Calculated properties

crystal	system	method	remark	Δ‡G at 25 °C (greatest increase from the reactants or any preceding local minimum) [kJ mol⁻¹]	log₁₀(k_TST/s⁻¹) per bond (25 °C, [etchant] = 1 M)
the aqueous cleavage of the Si-Si bond of SiF3-SiH2F (a cluster model of silicon) by OH⁻	3 further explicit waters, etchant at 1 mol/L, associative path	DLPNO-CCSD(T)/CBS//B3LYP-D4 plus ωB97M-V/SMD solvation	this method missed its lab check	82.4	-1.6
the aqueous cleavage of the Si-O bond of Si(OSiH3)2(O⁻)-OSiH3 (a cluster model of SiO2 in an alkali) by HF	3 further explicit waters, etchant at 1 mol/L, associative path	r²SCAN-D4/SMD//B3LYP-D4	this method missed its lab check	48.6	4.3
OH⁻ attack on an InCl2(H2O)-NHIn(OH)2(H2O) cluster representing InN with In–N bond rupture in aqueous medium	3 more waters included explicitly, 1 mol dm⁻³ etchant, proceeds by hydrolysis	PBE0-D3(BJ)/SMD//B3LYP-D4	this method missed its lab check; the metal has fewer neighbors than in many solids, so may react far more easily than its film; the metal may hold too few waters; ωB97M-V's barriers on metals are below measured ones; forms with a further bridge, which can be much lower, were left out	54.8	3.2
aqueous cleavage of the Si-O bond of SiF3-OSO2OH (a cluster model of SiO2 in sulfuric acid) by water (helped by H3PO4)	explicit solvation by 3 further H2O, 1 mol dm⁻³ etchant, by an associative mechanism	LC-ωPBE-D3(BJ)/SMD//B3LYP-D4	this method missed its lab check; a lower path may exist	31.4	7.3